Calculated properties

cubic Y2O3 (space group Ia-3), interstitial W
functional: hybrid DFT (HSE06)
nearest-neighbour W–O distance, charge state +6: 1.91 angstrom
nearest-neighbour W–O distance, charge state +5: 1.94 angstrom
nearest-neighbour W–O distance, charge state +4: 2.00 angstrom
nearest-neighbour W–O distance, charge state +3: 2.12 angstrom
nearest-neighbour W–O distance, charge state +2: 2.16 angstrom
nearest-neighbour W–O distance, charge state +1: 2.23 angstrom

ferroelectric LiTaO3, point defect W_Li
functional: hybrid DFT (HSE06)
nearest-neighbour W–O distance, charge state +5: 1.84 angstrom
Δr(W) from the lattice site, q = +5: 0.16 angstrom
nearest-neighbour W–O distance, charge state +4: 1.84 angstrom
Δr(W) from the lattice site, q = +4: 0.18 angstrom
nearest-neighbour W–O distance, charge state +3: 1.96 angstrom
Δr(W) from the lattice site, q = +3: 0.20 angstrom

HfZrO4 (space group P-1, No. 2), point defect W_Hf, ordered phase of the alloy
functional: DD-RSH-CAM
nearest-neighbour W–O distance, charge state -1: 2.04 angstrom
Δr(W) from the lattice site, q = -1: 0.10 angstrom
nearest-neighbour W–O distance, charge state -2: 2.12 angstrom
Δr(W) from the lattice site, q = -2: 0.17 angstrom

rutile GeO2 (space group P42/mnm), interstitial W
functional: hybrid DFT (HSE06)
remark: the guest may have taken a host atom's site; this charge state isn't settled
nearest-neighbour W–O distance, charge state +6: 1.78 angstrom
nearest-neighbour W–O distance, charge state +5: 1.84 angstrom